DFT results

[PBEsol ΔSCF on HSE06 geometries] amorphous SiO2 on β-Ga2O3(-201), mean line of the regular O atoms inside the amorphous SiO2 in a stack (remark: one small model of the interface; includes this model's interface dipole): O 1s core-level shift (CLS) referenced to the mean binding energy within the β-phase Ga2O3 = 1.38 eV